DFT results

[r2SCAN] Zn3Cu2Zr (P6/mmm): shear modulus = 72.1 GPa, E-modulus = 183 GPa, negative ratio of transverse to axial strain = 0.27, crystallographic density Dx = 7.91 g/cm^3, bulk modulus = 132 GPa, universal elastic anisotropy index = 0.06
[r2SCAN] MoW6Nb (P4/mmm): resistivity × MFP, worst axis = 11.6 ×10⁻¹⁶ Ω m²
[r2SCAN] Rh3MgLa2P4 (P-4m2): reflectivity for light of wavelength 450 nm = 37 %, reflectivity for light of wavelength 550 nm = 37 %, reflectivity for light of wavelength 633 nm = 41 %, reflectivity for light of wavelength 650 nm = 41 %
[r²SCAN+rVV10] CsH3PO3F (P21/c): K/G = 2.50, longitudinal speed of sound = 3.22 km/s, transverse elastic wave velocity vt = 1.65 km/s, average acoustic velocity = 1.85 km/s, Debye temperature θD = 232 K, amorphous limit of the lattice thermal conductivity = 0.64 W/m·K
[r2SCAN] CaZn5Al7 (Imm2): calculated bandgap = 0.00 eV
[r2SCAN] InPt4La (Cmmm): spectral extent of optical hyperbolicity = 0.00 eV, average interband contribution to Im(ε) in the 800–2500 nm range = 38
[r²SCAN+rVV10 shifted to the HSE06 gap] UTl2Sb2S6 (P-1): refractive index n (λ → ∞) = 2.62, ion-clamped dielectric constant = 6.87, refractive index at 589 nm = 2.81, long-wavelength Δn = 0.219, birefringence at a wavelength of 589 nm = 0.297, direct-transition absorption onset at α = 1 × 10⁴ cm⁻¹ = 2.41 eV
[r²SCAN+rVV10] SmCsS2 (P63/mmc): shear modulus = 26.5 GPa, E-modulus = 66.6 GPa, negative ratio of transverse to axial strain = 0.26, crystallographic density Dx = 4.83 g/cm^3, bulk modulus = 45.5 GPa, universal elastic anisotropy index = 0.00
[r2SCAN] Nb11Co4Ir9 (Cmmm): cell volume per atom = 15.2 Å³/atom
[r2SCAN] MnNiZn (Imm2): reflectivity for light of wavelength 450 nm = 51 %, reflectivity for light of wavelength 550 nm = 43 %, reflectivity for light of wavelength 633 nm = 45 %, reflectivity for light of wavelength 650 nm = 46 %
[r2SCAN] rhenium dioxide (Pbcn): abs(CQ) for O = 4.87 MHz, frequency of the uppermost O NQR line = 1.38 MHz
[r²SCAN shifted to the HSE06 gap] Pt4Zr3Sb4 (I-42m): ordinary-ray index of refraction at a wavelength of 589 nm = 5.40, refractive index nc at 589 nm = 5.28